A neutral Ti-on-Mo antisite (site 3 of 3) in TiMo3Ge7Si [Pm] (24-atom cell, from the pure elements) was studied in SevenNet-l3i5 (machine-learned potential), where its formation energy equals -0.79 eV.

A neutral K vacancy (12-fold site) in K2CO3 [P21/c] (24-atom cell, from the pure elements) was studied in r2SCAN, where its formation energy equals 4.13 eV.

V_Sb⁰ in half-Heusler HoPtSb (24-atom cell, from the pure elements) was studied in PET-OMat-S (machine-learned potential), where its formation energy equals 3.50 eV.

Within optB88-vdW, Si_Ag⁰ in YAg₂Si₂ [I4/mmm, tetragonal] (25-atom cell, from the pure elements) (remark: doubtful: it includes the strain energy of another functional's geometry) is found to have a formation energy of 1.31 eV.

A neutral Pt vacancy (next to 4 Ir and 8 Pt) in Ir4Pt5 [I4/mmm] (27-atom cell, Ir-rich) was studied in r2SCAN, where its formation energy equals 0.97 eV.

Within optB88-vdW, Se_Te⁰ (site 7 of 7) in HgZn₇SeTe₇ [Pm, monoclinic] (32-atom cell, from the pure elements) (remark: doubtful: it includes the strain energy of another functional's geometry) is found to have a formation energy of -0.44 eV.

Within optPBE-vdW, Snᵢ⁰ in Sn₃Ge₄ [P-1, triclinic] (28-atom cell, Ge-rich) (remark: doubtful: it includes the strain energy of another functional's geometry) is found to have a formation energy of 2.64 eV.

Within PBEsol, a neutral Cu-on-Al antisite (next to 6 Al, 3 Co and 3 Cu) in CoCuAl4 [P3m1] (24-atom cell, from the pure elements) is found to have a formation energy of 0.57 eV.